DFT results

Compound; Theory; Perpendicular height of tungsten measured from the outermost atoms of the clean surface [Å]; W displacement from the ideal lattice site [Å]; Distance from the tungsten atom to its nearest cobalt neighbor [Å]; Distance from the tungsten atom to its nearest silicon neighbor [Å]; Atoms-in-molecules (AIM) charge of tungsten [e]; Δr_max (host atoms) [Å]
W in place of one Si atom 1.9 Å below the Co/Si-terminated CoSi2(110) surface; rev-vdW-DF2; -1.80; 0.07; 2.31; 2.69; 0.75; 0.15